vdW-DF2 run on GeIn2O6Pt in R3, no. 146, +2.4% strain applied along the [0001] axis finished: volume = 14.0 Å³ per atom
WC run on Bi2TlS4Cl in C2/m, at 1.5 GPa finished: theoretical band gap = 0.97 eV
PET-OMat-S (machine-learned potential) run on Cd2GeP2Sb2Sn in C2, no. 5 (remark: without LO-TO splitting) finished: highest zone-center phonon = 300 cm⁻¹
r2SCAN run on LaPd5Al4 in P4/mmm finished: elastic constant C33 = 240.4 GPa, elastic constant C44 = 64.27 GPa, Poisson's ratio (Hill average) = 0.336
HSE06 run on Ca2O8Si3 in C2/m, no. 12 finished: volume = 10.4 Å³ per atom
r2SCAN+rVV10 run on InN2PbTi4 in P-6m2, no. 187 finished: density of states within about 0.2 eV of the Fermi level = 0.634 states/eV per atom
LMBJ run on BaO8SrTe2 in P-3m1, no. 164 (remark: doubtful) finished: hole mass (harmonic mean over directions) = 5.744 m_e
r2SCAN run on A15 AlMo3, ε_biax = +2.25% in the (111) plane, all other strains zero finished: mean distance to the nearest neighbour = 2.583 Å, shortest distance from Mo to its first shell of neighbours = 2.512 Å, longest distance from Mo to its first shell of neighbours = 3.107 Å
r2SCAN+rVV10 run on Ca2Ag2STeF2 in P4mm finished: electron effective mass = 0.33 electron masses
r2SCAN run on IrAgCu2Co4 in P3m1 finished: formation energy = 0.30 eV per atom
r2SCAN run on Al5CoNi4 in P3m1, no. 156, pressure: 2 GPa finished: lattice constant a = 2.694 Å, lattice constant c = 19.70 Å, density = 5.749 g/cm³, mean distance to the nearest neighbour = 2.420 Å
TM run on ZrFe5B2 in Immm, spins ferromagnetic finished: density of states within about 0.2 eV of the Fermi level = 0.552 states/eV per atom, spin polarisation near the Fermi level = -14.74 %, largest spin moment on one atom = 2.081 μB